DFT results

With r2SCAN+rVV10, we obtain for Ba₂Au₃ZnBi₄ (space group #115) an imaginary part of the interband dielectric function at 3 eV of 14 and an imaginary part of the interband dielectric function at 5 eV of 6.5.